Calculated properties

formula, space group, case, functional, remark, result
a-Ta2O5 functionalized with OH at 4.7 groups/nm², -, "surface O atom (bonded to H and Ta, and to Hf of the adsorbate; donating an H bond to O; 1.1 Å below the adsorbate-free surface's top heavy atom) beside the adsorbed product of the step O-Hf(NEtMe)3* + H2O → O-Hf(NEtMe)2(OH)* + HNEtMe (earlier: Hf(NEtMe)4 binds at O-H and loses NEtMe as HNEtMe), θ = 0.79 nm⁻²", HSE06 ΔSCF on r2SCAN+rVV10 geometries, "its lab check passed, but had no case like this; one small patch, and a learned potential made the glass; the surface is metastable, as it has a lower form; the product may have lower forms", "O 1s binding energy (referenced to the vacuum level of the adsorbate-free surface, calibrated to one measured line) 536.40 eV; O 1s chemical shift referenced to the substrate's own O 1s line 1.09 eV"
low-cristobalite SiO2(101) (single-silanol coverage: 4.9 nm⁻²), -, "band of the O-C stretch of CH2 bonded to C and O (mixed with the rock of CH3 bonded to C; the 2nd highest in wavenumber of 3 such; one mode per cell) at the reacting site after the step O-H* + Hf(OEt)4 → O-Hf(OEt)3* + EtOH, A_cell = 1.6 nm²", DFT-PBEsol, the product may have lower forms, average bond length for the stretching mode 1.412 Å
hexagonal lanthanum oxide, -, "Ge substitutional on La neighboring a Zr substitutional on La (GeLa–ZrLa), charge +2, atom: Zr with 6 O at 2.10 to 2.20 Å, part of the defect", HSE06 ΔSCF on r2SCAN geometries, "such values missed their lab check, which had only other elements", Zr 3d XPS chemical shift vs. Zr on the La site (q = +1) 0.13 eV
Pt on Ti's site in amorphous Ti42C17N41, -, mean over sites, RPBE on r2SCAN geometries, not checked against measurements; a learned potential made the glass; some hops differ from the host atom's; only 2 sites gave a value; sites were chosen for an easy hop of the host's atom, "solute–vacancy binding energy for an adjacent Ti vacancy (positive = attraction) 0.55 eV; ΔEa vs Ti self-diffusion, vacancy hop (barrier difference − binding) -0.59 eV"
pseudomorphic Si0.5Ge0.5 layer on the Si(001) substrate, -, Si atom (bonded to 3 Si at 2.35 to 2.49 Å; 2.1 Å from the defect's centre; 0.6 Å into the Si from the interface) at a Si vacancy (charge 0; 2.0 Å into the Si from the interface) in a stack, PBEsol ΔSCF on HSE06 geometries, atoms' shifts narrowly missed their lab check; one small model of the interface; the frozen core made Si's shifts 12% too large in test molecules, Si 2p binding energy shift with respect to the same atom without the defect -0.22 eV; ΔEB^initial(Si 2p) vs. the same atom without the defect 0.31 eV; final-state term of ΔEB(Si 2p) relative to the same atom in the defect-free model -0.53 eV
aluminum nitride (AlN), -, "Ag substitutional on Al (AgAl), charge 0, spin 1, about C1 symmetry, nucleus: Al with 4 N at 1.87 to 1.89 Å, 1.87 Å from the atom with the most spin, the lower in axial coupling's size of 2 such", DFT-HSE06, the isotropic part lacks core polarization, principal ²⁷Al hyperfine coupling of smallest magnitude -8.69 MHz; aluminum-27 A-tensor principal value ranked second by magnitude -9.34 MHz; principal ²⁷Al hyperfine coupling of largest magnitude -9.68 MHz
N(Si)2(Ga) dangling-bond defect near the interfaces of Si3N4 with the polar faces of Al0.25Ga0.75N, -, "1.3 Å into the amorphous Si3N4 from interface 1, the metal face, (0001), of Al0.25Ga0.75N against Si3N4, Fermi level at the VBM of Al0.25Ga0.75N, against H2 molecules", DFT-r2SCAN, one site in one model; not checked against measurements, "defect formation energy from the H-passivated site, charge state +1 1.53 eV; defect formation energy from the H-passivated site, charge state -1 2.84 eV"
amorphous InGaZnO_x (In/Ga/Zn molar ratio 3/1/1), -, "In atom (neighbours O at 2.12, 2.17, 2.17, 2.20 and 2.36 Å; H at 1.93 Å; nearest metal In at 3.16 Å; 1.93 Å from the defect) at an O vacancy holding two H (charge +2; as one H on metal and a hydroxyl; the missing O was bonded to 3 In and 1 Zn; nearest metals In at 2.1 Å, In at 2.2 Å, Zn at 2.7 Å, In at 2.7 Å and Zn at 2.9 Å)", LAK on r2SCAN geometries, "such values missed their lab check, which had only other elements; a learned potential made the glass", C_Q(¹¹⁵In) -82 MHz; ηQ 0.54
solution-phase equilibrium [Pt(C2H4NO2)(H2O)2]⁺ ⇄ [Pt(C2H4NO2)(OH)(H2O)] + H⁺ (solvent: water), -, "ligand, in any protonation state: glycinate", ωB97M-V/SMD//B3LYP-D4 with no outer waters and a literature proton hydration energy, this method missed its lab check; the method's mean absolute error on like measurements is 4.1 log units, −log Ka at 25 °C 2.2; ΔG°_rxn(25 °C) 12.4 kJ mol⁻¹
Ga7AlAs8, F-43m, "interstitial Cr, an ordered alloy", DD-RSH-CAM, -, "nearest-neighbour Cr–Ga distance, charge state +2 2.67 Å; nearest-neighbour Cr–As distance, charge state +1 2.55 Å"
the aqueous cleavage of the Si-Si bond of SiH(SiH3)2-SiH3 (a cluster model of silicon) by water, -, "no further explicit waters, etchant at 1 mol/L, direct path with no adduct", DLPNO-CCSD(T)/CBS//B3LYP-D4 plus ωB97M-V/SMD solvation, this method missed its lab check, "Gibbs energy change ΔG for forming the prereaction complex from the separated reactants at 25 °C 9.5 kJ mol⁻¹; Gibbs energy of the transition state relative to the separated reactants (Si-O forming, Si-Si breaking and H transfer, 25 °C) 194.2 kJ mol⁻¹; G(product complex) − G(separated reactants) at 25 °C -26.1 kJ mol⁻¹"
amorphous InGaZnO_x (In/Ga/Zn molar ratio 5/1/3), -, "O atom (bonded to 3 In and 1 Zn; 3.27 Å from the defect) at an O vacancy holding one H (charge -1; as H on metal; the missing O was bonded to 4 In; nearest metals In at 1.7 Å, In at 1.8 Å, In at 2.2 Å, In at 2.4 Å and Zn at 3.2 Å)", LAK on r2SCAN geometries, "such values missed their lab check; a learned potential made the glass; it may ionize in a larger cell; metals trap two of the electrons, and in HSE06 such forms are almost never as stable as charge +1", ¹⁷O NMR quadrupolar coupling parameter C_Q 1.67 MHz